DFT results

Within DFT (r2SCAN), an In atom (bonded to 5 O; 3.27 Å from the defect) at interstitial H (charge -1; as H on metal; nearest metals Zn at 1.6 Å, Zn at 1.7 Å, Ga at 2.7 Å, In at 2.9 Å and In at 3.3 Å) in amorphous InGaZnO4 (cooled at 3 K/ps) (remark: not checked against measurements; a learned potential made the glass; usually not the lowest form at this charge; without the cell's charged background, about 0.2 eV higher per unit of positive charge; with the core hole its sign may differ) is found to have an initial-state In 1s binding-energy shift (relative to its element's mean in the defect-free film) of -0.06 eV and an initial-state In 1s binding-energy shift (relative to the same atom without the defect) of -0.05 eV.